Calculated properties

r2SCAN meta-GGA predicts that MnCoN$_{2}$ in I$\bar{4}$2d, #122 has a volume of 9 Å³/atom.

GGA-PBEsol predicts that In$_{2}$Al$_{6}$AsPSb$_{6}$ in Cm, #8 (-4.5% biaxial strain in the (001) plane) has an energy relative to the unstrained cell of 43.40 meV/atom and a mean in-plane stress, positive in tension of -5.585 GPa.